Calculated properties

Compound	Space group	Method	Formation energy [eV per atom]
Ga8SnGeO16	P-1	MACE-MPA-0+D3(BJ) (machine-learned potential)	-2.0